r2SCAN gives diffusion of the interstitial O along the coincidence interface of tetragonal MoSi2(110) with TiN(001) (matched at 6:12 surface cells, rotated by 1.7°, TiN strained by 2.7% and -3.8%) (remark: this method missed its lab check; an idealized interface) a defect segregation energy with respect to bulk MoSi$_{2}$ (negative = bound) of -3.51 eV.

r2SCAN gives diffusion of the Si vacancy along the (103)[010] symmetric tilt grain boundary in C11b MoSi2 (remark: not checked against measurements) a defect segregation energy with respect to bulk MoSi$_{2}$ (negative = bound) of -1.51 eV.